Computed values

We ran r2SCAN+rVV10 on an unsupported (100) nanosheet comprising 6 cationic layers of m-Hf$_{0.5}$Zr$_{0.5}$O$_{2}$ (P21/c) (interleaved Hf and Zr planes, top and bottom surfaces each with 3 H$_{2}$O adsorbed per 27 Å² cell) (remark: not checked against measurements; some molecules are loosely bound and turn easily; sensitive to the arrangement of H; the k-mesh can miss a band edge) and found that its EA (bulk band edge, mean of both faces) is 2.25 eV. When interstitial Ru in wurtzite GaN in P63mc (charge +2, atom: Ru with 6 N at 2.21 to 2.25 Å and 6 Ga at 2.30 to 2.73 Å, part of the defect) is calculated with r2SCAN ΔSCF (remark: such values missed their lab check, which had only other elements), the Ru 3d XPS chemical shift vs. Ru on the Ga site (q = +1) is -0.74 eV, the initial-state component of the Ru 3d XPS chemical shift, referenced to ruthenium substituting for gallium in the +1 charge state is -0.82 eV and the final-state component of the Ru 3d CLS (vs. Ru_Ga with q = +1) is 0.08 eV. When N$_{2}$O adsorbate on a bare germanium (100) substrate, p(2×2) buckled-dimer surface (molecular adsorption, coverage 0.78 nm⁻²) is calculated with rev-vdW-DF2//r2SCAN+rVV10 (remark: the same calculation in r2SCAN+rVV10 missed its lab check; at best metastable, as a reacted form is lower in r2SCAN+rVV10), the ΔE$_{ads}$ (negative means binding) is -0.22 eV. When the Br + Zr system (two neutral atoms in free space) (state: lowest found, energy reference: free atoms) is calculated with scalar-relativistic LDA (remark: not checked against measurements), the energy relative to the separated atoms at R = 0.7 Å is 671.2 eV, the energy relative to the separated atoms at R = 0.8 Å is 416.0 eV, the energy relative to the separated atoms at R = 0.9 Å is 268.7 eV, the energy relative to the separated atoms at R = 1 Å is 176.3 eV, the energy relative to the separated atoms at R = 1.1 Å is 116.8 eV and the energy relative to the separated atoms at R = 1.2 Å is 77.58 eV. When the gas-phase dissociative electron attachment e⁻ + n-C6H14 → nPr⁻ + nPr (parent molecule: hexane) is calculated with r2SCAN-D4//ωB97X-D3(BJ) (remark: not checked against measurements), the thermochemical onset at 0 K is 3.53 eV. We ran rev-vdW-DF2 on a single Nb-for-W substitution in a freestanding 2H-WSe$_{2}$ monolayer strained in plane to ε$_{xx}$ = ε$_{yy}$ = +4% (remark: a lower bound, as the guest's own compounds aren't counted; not checked against measurements) and found that its formation energy of the neutral defect under W-rich conditions, with μ_Nb referenced to bcc Nb is -1.11 eV and its formation energy of the neutral defect under Se-rich conditions, with μ_Nb referenced to bcc Nb is -2.46 eV. When the Lu + Au system (two neutral atoms in free space) (head-on approach along the lowest potential curve found, at the stated c.m. energy) is calculated with scalar-relativistic ωB97M-V (remark: not checked against measurements), the apsis of the collision at 1 eV is 1.963 angstrom, the apsis of the collision at 3 eV is 1.880 angstrom, the apsis of the collision at 10 eV is 1.708 angstrom, the apsis of the collision at 30 eV is 1.492 angstrom, the apsis of the collision at 100 eV is 1.226 angstrom and the apsis of the collision at 300 eV is 0.994 angstrom. When an O atom (bonded to 4 Zn; 3.82 Å from the defect) at an O vacancy holding two H (charge +2; as one H on metal and a hydroxyl; the missing O was bonded to 2 Ga and 1 Zn; nearest metals Ga at 1.8 Å, Ga at 1.9 Å, Zn at 2.3 Å, Zn at 2.7 Å and Zn at 3.6 Å) in amorphous Ga-Zn oxide (Ga:Zn = 1:2) is calculated with LAK on r2SCAN geometries (remark: such values missed their lab check; a learned potential made the glass; the sign means little, as η is near 1), the ¹⁷O quadrupole coupling C_Q (eQV_zz/h) is -2.69 MHz. When an O atom (bonded to 1 Ga at 1.90 Å, 1 Hf at 2.11 Å and 2 In at 2.22 to 2.29 Å; 2.4 Å from the defect's centre; 1.2 Å into the amorphous In3GaZn2O8 from the interface) at an O vacancy (charge 0; 1.6 Å into the amorphous In3GaZn2O8 from the interface) in a stack of a-HfO$_{2}$/a-In$_{3}$GaZn$_{2}$O$_{8}$ stack is calculated with HSE06 ΔSCF (remark: atoms' shifts narrowly missed their lab check; one small model of the interface), the ΔE$_{B}$(O 1s) relative to the same atom in the defect-free system is 0.21 eV. We ran CCSD(T)//ωB97X-D3(BJ) on the dissociative (e,2e) reaction of gas-phase TiI3 leading to neutral TiI2 and the I⁺ ion (remark: not checked against measurements; some of this molecule's thresholds have a large triples correction; includes a large, rough spin-orbit shift) and found that its thermochemical onset at 0 K is 13.19 eV. We ran HISS on H interstitial in amorphous In-Zn-O (In:Zn = 1:5) (E$_{F}$ at the CBM, referenced to ½H$_{2}$) (remark: a learned potential made the glass; not checked against measurements) and found that its standard deviation across samples of the minimum formation energy over all sites, charge +1 is 0.15 eV and its SD over samples of E$_{f}$ at the most stable site (q = -1, hydride only at q = -1) is 0.35 eV. When the band of the Al-N stretch of NH2 bonded to Al (mixed with the motion of the slab's own bonds; one mode per cell) at the reacting site after the step N-H* + Hf(NEtMe)4 → N-Hf(NEtMe)3* + HNEtMe on AlN(10$\bar{1}$0) with NH$_{2}$ and H coadsorbed one per site on all first-layer Al and N atoms respectively (0.9 nm² surface cell) is calculated with PBEsol (remark: not checked against measurements; the product may have lower forms; rough, from few k-points), the absolute IR intensity A per cell (E ∥ surface, both directions summed) is 12 km/mol. When an In atom (with a share of the trapped electrons; neighbours O at 2.18, 2.19, 2.20 and 2.22 Å; nearest metal In at 2.85 Å; 2.13 Å from the defect) at an O vacancy holding one H (charge -1; as H on metal; the missing O was bonded to 2 In and 1 Ga; nearest metals In at 1.9 Å, Ga at 1.9 Å, In at 2.1 Å, Zn at 3.9 Å and Zn at 3.9 Å) in underdense amorphous InGaZnO$_{4}$ of density 5.53 g/cm³ is calculated with HSE06 ΔSCF on r2SCAN geometries (remark: not checked against measurements; a learned potential made the glass; metals trap two of the electrons, and in HSE06 such forms are almost never as stable as charge +1; without the cell's charged background, about 0.2 eV higher per unit of positive charge), the indium 3d core-level binding energy minus its mean value in the film without defects is -0.48 eV. We ran B2GP-PLYP-D3(BJ)//ωB97X-D3(BJ) on the gas-phase dissociation phenol → Ph + OH (remark: not checked against measurements) and found that its bond dissociation energy (BDE) at 0 K is 4.71 eV. When one He atom on free-standing monolayer h-BN with a triangular nine-atom hole (six B and three N) whose 9 rim atoms each carry one H is calculated with rev-vdW-DF2 on r2SCAN+rVV10 geometries (remark: r2SCAN+rVV10 missed its lab check on the few such cases measured), the physisorption binding energy E$_{b}$ (negative for a bound state) is -0.021 eV. We ran r²SCAN on an added hydrogen atom in amorphous Cu$_{50}$Zr$_{50}$ (mean over cells, at the highest saddle of the easiest endless path) (remark: a learned potential made the glass) and found that its distance from H to the nearest host atom is 1.86 Å and its coordination number of H is 3.3. When a surface Hf atom (bonded to 6 O, and to O of the adsorbate; 1.3 Å below the adsorbate-free surface's top heavy atom; one of 2 alike) beside intact adsorbed hexafluoroacetylacetone (enol) on bare monoclinic HfO2(-111) (coverage 0.76 per nm²) is calculated with r2SCAN ΔSCF on r2SCAN+rVV10 geometries (remark: its lab check passed, but had no case like this; at best metastable, as a reacted form is lower; less sure for a transition metal in a compound), the hafnium 4f7/2 core-electron binding energy shift (ΔCEBE) from the same level in the substrate is -0.06 eV, the Hf 4f7/2 XPS shift due to initial-state effects, measured from the substrate's own peak is -0.13 eV and the final-state (screening) contribution to the Hf 4f7/2 binding energy shift from the substrate line is 0.07 eV. When polar orthorhombic HfO$_{2}$ whose cation sites are 3.12% Y and 3.12% Sc, with 1.56% of the O sites vacant to compensate (stress-free, single Hf$_{30}$YScO$_{63}$ special quasirandom structure, collective polarization reversal through the Pbcm intermediate with oxygen crossing the cation planes) is calculated with r2SCAN+rVV10 (remark: this method missed its lab check; real films switch at far lower fields), the theoretical intrinsic coercivity from the steepest slope of the polarization-reversal path, forward is 18.5 MV/cm and the E$_{c}$,int from the path's maximum slope, backward direction is 18.0 MV/cm. When Br$_{2}$ adsorbed on a bare RuAl(110) slab (coverage 1.00 per nm², reacted: split into 2 × Br (on Ru), 1 Br-Br bond opened) is calculated with r2SCAN+rVV10 (remark: this method missed its lab check), the reactive adsorption energy from the gas (negative if exothermic) is -4.90 eV. When the gas-phase dissociative electron attachment e⁻ + MoCl2(NMe2) → MoCl2 + NMe2⁻ is calculated with PBE0-D3(BJ)//ωB97X-D3(BJ) (remark: not checked against measurements), the thermochemical onset at 0 K is 2.93 eV. We ran r2SCAN on r2SCAN+rVV10 geometries on a Cl atom (bonded to 3 Co of the surface; one of 2 alike) of reacted MoOCl4 (split into Cl2MoO (on Co) and 2 × Cl (on Co)) on adsorbate-free Co(0001) (adsorption density 1.19 nm⁻²) (remark: other products may be lower) and found that its Bader charge on Cl in the ground state is -0.53 e, its Q$_{Bader}$ of Cl (final state, incl. core-hole charge) is -0.04 e and its gain in QTAIM electron population of the adsorbate due to the core hole (exaggerates the charge transfer) is 0.60. We ran PBEsol on r2SCAN geometries on interstitial Cu in ZrB2 in P6/mmm (remark: not checked against measurements; may not be converged with the cell's size; it pushes an atom of B off its site) and found that its heat of solution of Cu from bulk copper is 6.76 eV. When a near-interface N dangling bond back-bonded to two Si for Si$_{3}$N$_{4}$ on Si(111) (0.8 Å deep in a-Si$_{3}$N$_{4}$, measured from interface 1) is calculated with HSE06 (remark: one site in one model; a nearby site is lower; a lower state of another sort isn't counted; this method missed its lab check), the effective U for charge state 0 is 1.08 eV. We ran r2SCAN+rVV10 on a free-standing (101) film of 4 cation layers cut from anatase (I41/amd) TiO2 (2×1 cell, with 2 H2O taken up on each face per 39 Å² cell) (remark: not checked against measurements) and found that its expansion (+) or contraction (−) of the 1–2 cation layer spacing relative to bulk (numbering starts at the outermost layer, both faces averaged) is 0.5 % and its expansion (+) or contraction (−) of the 2–3 cation layer spacing relative to bulk (numbering starts at the outermost layer, both faces averaged) is -0.3 %.